r2SCAN predicts that Sc2Pt4SiGe [Amm2] has a bulk modulus B_0 of 181 GPa. rVV10 predicts that ReWMoTaSe8 [Pmm2] (remark: doubtful: the cells may be in different spin or electronic states, so their differences needn't come from the stated change) has a bulk modulus B_0 of 49 GPa. PBEsol predicts that LaSbO4 [C2/c] has a bulk modulus B_0 of 133 GPa. PET-MAD-S 1.6+D3(BJ) (machine-learned potential) predicts that LaOAt [P4/nmm] has a bulk modulus B_0 of 33 GPa. HSE06 predicts that the sodium indium arsenide NaInAs [P-1] has a bulk modulus B_0 of 31 GPa. PET-OMAD-S (machine-learned potential) predicts that MgSc5N6 [C2/m] has a bulk modulus B_0 of 194 GPa. PBEsol predicts that Al3InBAs5 [R3m] has a bulk modulus B_0 of 73 GPa. EAM (force field) gives intermetallic Pt2AgCu4 [R3m] a bulk modulus B_0 of 141 GPa. PBEsol predicts that intermetallic Mg5LaY2 [I4/mmm] has a bulk modulus B_0 of 41 GPa. PBEsol predicts that Pt6Ba2GeAs [R-3m] has a bulk modulus B_0 of 121 GPa. PBEsol gives the scandium copper selenide ScCuSe2 [P2/m] a bulk modulus B_0 of 67 GPa. PET-OMat-S (machine-learned potential) predicts that intermetallic V6IrAu [Pm-3] has a bulk modulus B_0 of 205 GPa. r2SCAN+rVV10 gives the manganese palladium platinum oxide MnPdPtO6 [P312] a bulk modulus B_0 of 86 GPa. MACE-MPA-0 (machine-learned potential) predicts that the zirconium palladium platinum silicide Zr2Pd3PtSi4 [C222] has a bulk modulus B_0 of 171 GPa. PET-OMAD-S (machine-learned potential) predicts that BaSr3Se3Te [Immm] has a bulk modulus B_0 of 39 GPa. PET-OMat-S (machine-learned potential) predicts that intermetallic Ti6Nb3Fe2Co [Cmmm] has a bulk modulus B_0 of 148 GPa. PBEsol gives Y2Ni3Cu [P63/mmc] a bulk modulus B_0 of 124 GPa. PBEsol gives ordered Sr1.5Ca1.5Sn5 [C2] a bulk modulus B_0 of 38 GPa. SevenNet-l3i5 (machine-learned potential) gives Ba2Ag2Al2Ga3Sn [C2] a bulk modulus B_0 of 49 GPa. PBEsol predicts that Rb4Cs4Te3Se [I4mm] has a bulk modulus B_0 of 13 GPa. SevenNet-l3i5 (machine-learned potential) predicts that intermetallic NbAl4 [Cm] has a bulk modulus B_0 of 93 GPa. PET-OMat-S (machine-learned potential) predicts that intermetallic Ti4Ir2Ru [P-1] has a bulk modulus B_0 of 195 GPa. PET-OMAD-S (machine-learned potential) gives intermetallic Ta5W2 [R-3m] a bulk modulus B_0 of 200 GPa. HSE06 predicts that La4Al3GaO12 [P-1] (remark: doubtful: the cell is unstable against strain in DFT) has a bulk modulus B_0 of 196 GPa.